At the GGA-PBEsol level, Ti₄GeB₂P (P6̄m2) shows a ΔHf of -0.72 eV/atom.
At the r²SCAN level, Al₂Ni₂Ti (R3m) (remark: doubtful: it includes the strain energy of another functional's geometry) shows a ΔHf of -0.27 eV/atom.